PBEsol run on hydroxylated α-cristobalite SiO2(101) (single silanols, 4.9 OH/nm²), band of the O-H stretch of weakly hydrogen-bonded OH bonded to Si (one mode per cell) at the reacting site after the step O-MoCl4* + H2S → O-MoCl3(SH)* + HCl (earlier: MoCl5 binds at O-H and loses Cl as HCl), cell covering 1.6 square nanometres (remark: such values missed their lab check in r2SCAN+rVV10; the product may have lower forms) finished: harm. freq. = 3480 cm^-1